We ran r2SCAN+rVV10 on GaPSe4 (I-4) and found that its shear modulus G is 16.7 GPa, its Young's modulus (Y) is 41.3 GPa, its negative ratio of transverse to axial strain is 0.24, its crystal density is 4.48 g cm⁻³, its inverse volume compressibility is 24.5 GPa and its elastic anisotropy (universal index) is 2.7.